Simulation summary

Crystal; Case; Method; Remark; Binding energy E_b of the oxygen 1s level with respect to the vacuum level of the surface without adsorbates (calibrated to one measured line) [eV]; XPS chemical shift of O 1s from the substrate component [eV]
α-cristobalite SiO2(101) with 4.9 Q³ silanols/nm²; "surface O atom (bonded to Si; accepting an H bond from N, accepting an H bond from O; 0.5 Å below the adsorbate-free surface's top heavy atom) beside reacted Hf(NEtMe)4 (turned into C12H34HfN4 (with H2 from the slab, on O)), 0.61 nm⁻² coverage"; HSE06 ΔSCF on r2SCAN+rVV10 geometries; "its lab check passed, but had no case like this; other products may be lower"; 535.10; -2.85